compound	space group	case	theory	remark	result
BiSbSeTe2	-	sheet, two layers, turned 180°, Te over Se	HSE06@PBE	doubtful	E_vac − E_CBM 4.91 eV
La2Pt2SiGe	Pmm2	2 + 2 superlattice	PET-OMat-S (machine-learned potential)	-	VRH shear modulus G 22.57 GPa; Young's modulus E in the Hill approximation 62.93 GPa; ν_H 0.394; longitudinal wave speed c_L in a polycrystal 3.727 km s⁻¹; polycrystalline shear wave velocity 1.559 km s⁻¹; Debye temperature derived from elastic moduli 184.8 K